Simulation summary

1. β-Li3VO4, (230) facet: r2SCAN+U+rVV10 γ_surf 0.68 J/m²
2. Th2CSe in R-3m, no. 166, (10-14) facet: r2SCAN+rVV10 workfunction 2.40 eV